* bare Cu(111) surface, reaction [C5HF6O2]* + Hf(NMe2)4 → NMe2* + [C5HF6O2]Hf(NMe2)3* (Hf(NMe2)4 = tetrakis(dimethylamido)hafnium) at a full inhibitor layer of hexafluoroacetylacetone (enol) (bound by Hhfac → C5HO2F6* + ½ H2; 2.7 per nm²), surface cell area 1.48 nm²: optB88-vdW//r2SCAN+rVV10 (remark: not checked against measurements; a surface atom is drawn up, over an unknown barrier) reaction energy (from the separated reactants to the adsorbed products) -0.27 eV